r2SCAN+rVV10 gives a 4-atom Pd cluster on α-cristobalite SiO2(101) with 2.4 OSiMe3 and 2.4 OH per nm² (unreacted with the surface) (remark: this method missed its lab check; may include a change of the surface itself; an atom lies within the surface; the flat form isn't level) an energy of the heaped or upright form less the flat-lying form of -0.35 eV.